Calculated properties

Within RPBE, Ta substituting for Sc at the Σ5 (210)[001] symmetric tilt grain boundary in L12 Al3Sc (0.89 solute atoms per nm²) (remark: not checked against measurements) is found to have a segregation energy at the most favorable site relative to the corresponding bulk Al3Sc site, negative if segregating of -0.14 eV.